spinel GeSi₂N₄, pressurized to 7.5 GPa; PBEsol; cell volume per atom 8.6 Å^3/atom